* La2P3N7 (P-42_1m, No. 113): r²SCAN B0 185 GPa
* Ba2SnSbO6 (R3m): r²SCAN+rVV10 B0 145 GPa
* V3Ba2O9 (P2_1, No. 4): r²SCAN+U B0 54 GPa
* Ba4PtSb2 (I-42d): r²SCAN+rVV10 B0 31 GPa